DFT results

Formula & Symmetry & System & Method & Remark & Result \\
\hline
gas-phase abstraction Cu(P(CH3)3)(acac) + O → Cu(P(CH2)(CH3)2)(acac) + OH & - & acac: acetylacetonate & ωB97X-D3(BJ) & - & reacting C-H bond length in reactant 1 1.10 Å; C-H Mayer BO (reacting bond, reactant 1) 0.94; Hirshfeld partial charge on the Cu atom of the first reactant 0.29 e; Hirshfeld (stockholder) charge on the carbon atom at the site of reaction in the first reactant -0.17 e \\
beta-Si3N4 & P63/m, #176 & hafnium–vacancy defect pair (Hf_Si–V_N), charge 0, spin 1/2, on the N site with 3 Si at a mean 1.73 Å, about Cs symmetry, nucleus: N with 3 Si at 1.75 to 1.79 Å and 1 Hf at 2.74 Å, 2.74 Å from the atom with the most spin & r2SCAN on HSE06 geometries & in a test radical the isotropic part was over 25% off the all-electron value & isotropic hyperfine parameter A_iso of ¹⁴N 36.1 MHz; ¹⁴N anisotropic hyperfine constant b (A∥ = a + 2b) 3.14 MHz \\
SiH2(GeH3)-GeH3 + HOCl reaction in water (Si–Ge bond oxidation, cluster model of SiGe) & - & 3 extra explicit waters, c(etchant) = 1 mol/L, oxidation in one step & PBE0-D3(BJ)/SMD//B3LYP-D4 & this method missed its lab check; the change with temperature is unreliable; only the oxidant's O transfer was searched, and its Cl transfer may be much faster; ωB97M-V's barriers for Ge and SiGe are far above those from measured etch rates & log10 of the pseudo-first-order Eyring rate constant per bond in s⁻¹ at 80 °C and 1 mol/L etchant -1.7 \\
α-cristobalite SiO2(101) with 4.9 single silanols per nm² & - & reaction O-ZnMe* + O3 → O-Zn(OOOMe)* (oxidant's insertion; following O-H* + ZnMe2 → O-ZnMe* + CH4; the grafted Zn is bonded to one O of the surface), 1.63 nm² cell & ωB97M-V//r2SCAN+rVV10 & not checked against measurements; a spin crossing wasn't calculated; its electronic state is in doubt; one determinant describes ozone poorly; the surface has already gained unpaired spins & forward reaction barrier from the adsorbed state 0.19 eV; energetic span δE, max(Ej − Ei) with state j after state i 0.19 eV \\
a-InGaZnO4 with 6.9 surface OH sites per nm² & - & band of the bend of OH bonded to Ga and In (the lower in wavenumber of 2 such; one mode per cell) at the reacting site after the step O-SiH2(NHtBu)* + H2O → O-SiH2(OH)* + tBuNH2 (earlier: SiH2(NHtBu)2 binds at O-H and loses NHtBu as tBuNH2), cell covering 1.2 square nanometres & r2SCAN+rVV10 & one small patch, and a learned potential made the glass; the product may have lower forms & contribution of the assigned motion to the band 79 % \\
SiH3SiHSiH3 adsorbed on Ru/Si-terminated CsCl-type RuSi(110) precovered with 3.1 PF3 per nm² & - & 0.97 nm² cell & optB88-vdW//rev-vdW-DF2 & the same calculation in rev-vdW-DF2 missed its lab check on clean surfaces; an adsorbate has partly split; an adsorbed state may be short-lived; a bond is so stretched that an adsorbate may be little more than its pieces & E_ads − E_ads(clean surface), positive if weaker 0.79 eV \\
free-standing (01-11) film of hexagonal La2O3, space group P-3m1, 6 cation layers thick & - & p(2×1), 2 peroxide-forming O adatoms on each face per 55 Å² cell, hkl on a = 3.9, b = 3.9, c = 6.1 Å & r2SCAN+rVV10 & not checked against measurements; the k-mesh can miss a band edge & mean electron affinity χ of the two faces, referenced to the bulk conduction band minimum 1.94 eV \\
Ga2O3 with an amorphous structure & - & O atom (bonded to 3 Ga; to 4 Ga without the defect; 3.42 Å from the defect) at interstitial H (charge +1; as a hydroxyl; nearest metals Ga at 2.5 Å, Ga at 2.5 Å, Ga at 2.7 Å, Ga at 2.9 Å and Ga at 3.1 Å) & LAK on r2SCAN geometries & such values missed their lab check; a learned potential made the glass & C_Q(¹⁷O) 5.22 MHz \\
C2H5 adsorbed at Ir(111) with 2.5 nm⁻² of pre-adsorbed Me-amd & - & 1.61 nm² cell, Me-amd: N,N'-dimethylacetamidinate & rev-vdW-DF2 & this method missed its lab check on clean surfaces & E_form using CH4 gas and H2 gas as references 0.82 eV \\
the gas-phase protolysis Si(OCH3)4 + CH3SH → Si(OCH3)3(SCH3) + CH3OH & - & - & transition-state theory with Eckart tunneling on ωB97M-V//ωB97X-D3(BJ) & this method missed its lab check on rates & log10 of the reaction efficiency k/k_coll at 100 °C in the high-pressure limit -24.6; log10 of the reaction efficiency k/k_coll at 200 °C in the high-pressure limit -20.6; log10 of the reaction efficiency k/k_coll at 300 °C in the high-pressure limit -17.9; log10 of the reaction efficiency k/k_coll at 400 °C in the high-pressure limit -16.1 \\
Ti5Si3 & P63/mcm & N trapped at a vacancy of Si, N next to 4 Ti & r2SCAN & - & shortest N-Ti interatomic distance 2.03 Å; off-center displacement of N from the vacancy at the nearest ideal Si site 0.61 Å \\
Al(CH3)3 adsorbed on Ru(10-15) precovered with 1.8 acac per nm² & - & 1.69 nm² cell, acac: acetylacetonate & r2SCAN+rVV10//rev-vdW-DF2 & the same calculation in rev-vdW-DF2 missed its lab check on clean surfaces; an adsorbed state may be short-lived; it may split as it lands; the clean surface's cell may differ in width & E_ads − E_ads(clean surface), positive if weaker -0.02 eV \\